Simulation summary

TiW in Cmmm, (010) surface | the study of adsorption in HSE06 (starting from r²SCAN's structures) | adsorption energy of H by HSE06: -1.18 eV
Sr₄PdCu₃ in Pmm2, (001) face | the study of adsorption in HSE06 (starting from r²SCAN's structures) (remark: on one of two sides that nearly tie) | adsorption energy of H by HSE06: -0.255 eV | adsorption energy of CO by HSE06: -0.71 eV | adsorption energy of H less that of CO by HSE06: 0.45 eV
Zr₂S in Pnnm, (010) face | the study of adsorption in HSE06 (starting from r²SCAN's structures) | adsorption energy of H by HSE06: -1.35 eV
Hf₂CN in R3̄m, (101̄4) face | the study of adsorption in HSE06 (starting from r²SCAN's structures) | adsorption energy of H by HSE06: 0.22 eV | adsorption energy of S by HSE06: -1.12 eV | adsorption energy of H less that of S by HSE06: 1.34 eV
InAl3As4 in P-43m, (100) surface | the study of adsorption in HSE06 (starting from r²SCAN's structures) | adsorption energy of H by HSE06: 0.60 eV
α-PdSn₂, (102) face | the study of adsorption in HSE06 (starting from r²SCAN's structures) | adsorption energy of H by HSE06: 0.23 eV | adsorption energy of CO by HSE06: -0.754 eV | adsorption energy of H less that of CO by HSE06: 0.99 eV
Ca₄Sb₂Te in I4̄2d, (100) face | the study of adsorption in HSE06 (starting from r²SCAN's structures) (remark: at this coverage) | adsorption energy of H by HSE06: 0.91 eV
CuBiSbAs in P4/mmm, (001) face | the study of adsorption in HSE06 (starting from r²SCAN's structures) (remark: on one of two sides that nearly tie) | adsorption energy of H by HSE06: 0.77 eV
delafossite PrCuO₂, (011̄2) face | the study of adsorption in HSE06 (starting from r²SCAN's structures) | adsorption energy of H by HSE06: 1.03 eV
CaGa₂P₂ in P6₃/mmc, (101̄0) face | the study of adsorption in HSE06 (starting from r²SCAN+rVV10's structures) | adsorption energy of H by HSE06: -0.46 eV
CaNi₃Sb₂ in C2/m, (100) face | the study of adsorption in HSE06 (starting from r²SCAN's structures) (remark: on one of two sides that nearly tie) | adsorption energy of H by HSE06: -0.40 eV | adsorption energy of H less that of CH3 by HSE06: -1.10 eV
ZrZnGa2 in P4/mmm, (111) surface | the study of adsorption in HSE06 (starting from r²SCAN's structures) | adsorption energy of H by HSE06: -0.387 eV